{"compound": "reaction Ru(tmm)(CO)3(g) + 11/3 O3(g) → Ru(s) + 4 CO2(g) + 3 CO(g) + 3 H2O(g)", "system": "tmm: trimethylenemethane", "method": "ωB97M-V with measured sublimation enthalpies", "remark": "this method missed its lab check", "change in enthalpy on reaction, ΔH, at 298 K [eV]": -30.15}
{"compound": "tetragonal (P42/nmc) HfO2 with La on 9.38% of the cation sites and P on 9.38% of the cation sites", "system": "stress-free, one quasi-random Hf26La3P3O64 cell", "method": "DFT (LDA)", "remark": "not checked against measurements; the tetragonal cell is distorted, and is tetragonal only on average", "one third of the trace of the optical dielectric tensor": 4.92}
{"compound": "Ni2Al3 in amorphous form", "system": "prepared by the melt-quenching technique", "method": "r²SCAN on PBEsol geometries", "remark": "a learned potential made the glass", "D(E_F) [states/(eV atom)]": 0.31, "energy above the P-3m1 crystal [eV/atom]": 0.215}
{"compound": "wurtzite AlN co-doped with Zn on 4.17% of cation sites and O on 4.17% of anion sites", "system": "unstressed, disorder represented by a single Al46Zn2N46O2 quasirandom cell", "method": "r²SCAN+rVV10", "remark": "this method missed its lab check", "ε_∞ perpendicular to c": 4.19, "high-frequency dielectric constant parallel to the c axis": 4.38}